Calculated properties

[one-shot HSE06 on r²SCAN+rVV10 orbitals and geometries] polar o-phase (Pca21) Hf0.5Zr0.5O2 (011) film with 8 layers of metal ions and vacuum on both sides, polar axis c, Hf and Zr in alternate planes, with 1 × (O replaced by N on the positive face and O replaced by F on the negative face) per 37 Å² cell (remark: not checked against measurements; the k-mesh can miss a band edge): electron affinity (EA) based on the bulk conduction band edge, on the face with positive polarisation charge = 1.34 eV, bulk-referenced electron affinity (negative polarization face) = 1.51 eV
[one-shot HSE06 on r²SCAN+rVV10 orbitals and geometries] polar o-phase (Pca21) ZrO2 (111) film with 5 layers of metal ions and vacuum on both sides, polar axis ∥ c, double-sided H2O adsorption at 6 per 46 Å² per face (remark: not checked against measurements; some molecules are loosely bound and turn easily; sensitive to the arrangement of H; the k-mesh can miss a band edge): electron affinity (EA) based on the bulk conduction band edge, on the face with positive polarisation charge = 0.22 eV, bulk-referenced electron affinity (negative polarization face) = 2.96 eV
[HSE06 on r²SCAN+rVV10 geometries] polar o-phase (Pca21) HfO2 (011) film with 8 layers of metal ions and vacuum on both sides, polar axis along c, under -3% biaxial strain, clean surfaces (remark: not checked against measurements; it may have no barrier to the lower form; only metastable; the k-mesh can miss a band edge): electron affinity (EA) based on the bulk conduction band edge, on the face with positive polarisation charge = 1.15 eV, bulk-referenced electron affinity (negative polarization face) = 2.82 eV